We ran DFT (PBEsol) on AlB2-type YB₂ and found that its ρ(300 K) is 13 μΩ-cm. In the lab, YB2 (P6/mmm) shows a resistivity of 39 μΩ cm (298 K). When Ta6MoRh (Cmmm) is calculated with DFT (PBEsol), the ρ(300 K) is 13 μΩ-cm. We ran r2SCAN meta-GGA on Ba₂PdCu (R3m) and found that its ρ(300 K) is 30 μΩ-cm. When SrCaPdGa (Amm2) is calculated with DFT (PBEsol), the ρ(300 K) is 24 μΩ-cm. We ran DFT (PBEsol) on HfNbTa₂C₄ (P2/m) and found that its ρ(300 K) is 19 μΩ-cm. We ran r2SCAN meta-GGA on LaCuO3 (R-3c) and found that its ρ(300 K) is 28 μΩ-cm. When TaZrVN₃ (P6̄) is calculated with DFT (PBEsol), the ρ(300 K) is 44 μΩ-cm. We ran DFT (PBEsol) on RuPdNi₂Ge₂ (P4mm) and found that its ρ(300 K) is 66 μΩ-cm. We ran DFT (PBEsol) on Y₂CdCu₃ (P4mm) and found that its ρ(300 K) is 20 μΩ-cm. When AuCu₂Zn (I4̄m2) is calculated with r2SCAN meta-GGA, the ρ(300 K) is 4 μΩ-cm. We ran DFT (PBEsol) on RhAuSn₂ (P3̄m1) (with the lattice vectors of NiAuSn₂) and found that its ρ(300 K) is 10 μΩ-cm. When PtRh2 (I4/mmm) is calculated with DFT (PBEsol), the ρ(300 K) is 6 μΩ-cm. We ran DFT (PBEsol) on TiZrTa2N4 (Pmm2) and found that its ρ(300 K) is 23 μΩ-cm. We ran DFT (PBEsol) on SrMg₆Y (P4/mmm) (with the lattice vectors of CaMg₆Y) and found that its ρ(300 K) is 22 μΩ-cm. We ran r2SCAN meta-GGA on Hf₂Zr₂CN₃ (Pmmm) and found that its ρ(300 K) is 15 μΩ-cm. When SrPd2Au (R-3m) is calculated with DFT (PBEsol), the ρ(300 K) is 10 μΩ-cm. We ran DFT (PBEsol) on In2GaTe3 (P-3m1) (-1% biaxial strain in the (0001) plane) and found that its ρ(300 K) is 21 μΩ-cm. When SrCdSi (I4̄m2) is calculated with r2SCAN meta-GGA, the ρ(300 K) is 66 μΩ-cm. We ran r2SCAN meta-GGA on MgScIrPt (P4mm) and found that its ρ(300 K) is 11 μΩ-cm. We ran DFT (PBEsol) on PdAuIn₂ (P3̄m1) and found that its ρ(300 K) is 8 μΩ-cm. We ran DFT (PBEsol) on Pd₃Al (P4/mbm) and found that its ρ(300 K) is 12 μΩ-cm. When SrLaCu₂As₂ (P3̄m1) (with the lattice vectors of SrLaPt₂As₂) is calculated with r2SCAN meta-GGA, the ρ(300 K) is 98 μΩ-cm. We ran DFT (PBEsol) on Y3O (P6322) and found that its ρ(300 K) is 78 μΩ-cm. When Ti₃MoIr₂ (Cmmm) is calculated with DFT (PBEsol), the ρ(300 K) is 18 μΩ-cm.